{"formula": "amorphous HfO₂ bearing 6.7 OH groups per square nanometer", "case": "surface O atom (bonded to S of the adsorbate; accepting an H bond from O; 0.9 Å above the adsorbate-free surface's top heavy atom) beside reacted SOCl2 (split into ClO2S (with O from the slab, on Hf) and Cl (on Hf)), 0.84 nm⁻² coverage", "xc": "HSE06 ΔSCF on r2SCAN+rVV10 geometries", "remark": "its lab check passed, but had no case like this; one small patch, and a learned potential made the glass; other products may be lower", "core-level O 1s binding energy (from the vacuum level of the adsorbate-free surface, calibrated to one measured line) [eV]": 536.39, "core-level O 1s binding-energy shift (relative to the substrate's own line) [eV]": 2.04}